First-principles data

formula  symmetry  case  method  remark  result
tetragonal gadolinium molybdate  -  -  HSE06  -  calculated direct band gap 5.10 eV; bandgap calculated with spin–orbit coupling (SOC) 5.08 eV
GaNbO4  C2/m  -  r2SCAN  -  calculated band gap 4.05 eV
Eu2Te5  Cmcm  -  r2SCAN+rVV10  the magnetic order is undecided  net spin moment 0.92 Bohr magnetons per atom
cubic AgCu₄Nd  F4̄3m, #216  (110) face  r2SCAN+rVV10  -  workfunction 3.80 eV
rhombohedral TiMnBa₂O₆  R3̄m, #166  -  r2SCAN  -  net spin moment 0.00 Bohr magnetons per atom
rhombohedral TaHf₄C₅  R3̄m, #166  neutral carbon vacancy  r2SCAN  -  change in total cell magnetization due to one vacancy 0.00 Bohr magnetons
Hf3ZrC2  R-3m  (0001) surface  RPBE  -  hydrogen adsorption energy calculated with the RPBE functional -1.28 eV
triclinic La₄Se₇S  P1, #1  -  r2SCAN+rVV10  -  theoretical density 6.17 g/cc; ΔE vs. competing phases 4 meV atom⁻¹; cohesive energy per atom 5.29 eV atom⁻¹
tetragonal Cu₄ZrGdSi₄  P4/mmm, #123  (103) face  r2SCAN  -  workfunction 4.17 eV
monoclinic SnTiZr₂O₈  P2, #3  -  r2SCAN  -  net spin moment 0.00 Bohr magnetons per atom
SrPdGa3  Cmcm  -  PBEsol  -  calculated band gap 0.00 eV
monoclinic Ga₂Zr₆C  P2₁/c, #14  -  r2SCAN  the magnetic order is undecided  largest local moment 0.08 Bohr magnetons; saturation magnetization 0.07 T; absolute spin polarisation at the Fermi level 16 %
trigonal Al₂Ir₃Ti  P3̄m1, #164  -  r2SCAN  -  theoretical density 13.39 g/cc; ΔE vs. competing phases 60 meV atom⁻¹; cohesive energy per atom 6.54 eV atom⁻¹; density of states at the Fermi energy 0.34 per eV per atom
triclinic Ge₅Si₁₁  P1, #1  -  HSE06  -  calculated direct band gap 1.41 eV
tetragonal Sn₂BeMgP₄  I4̄, #82  -  r2SCAN  with spin-orbit coupling  ΔE vs. competing phases 31 meV atom⁻¹
natisite-type TiNa₂GeO₅  -  neutral oxygen vacancy  r2SCAN  -  change in total cell magnetization due to one vacancy 0.00 Bohr magnetons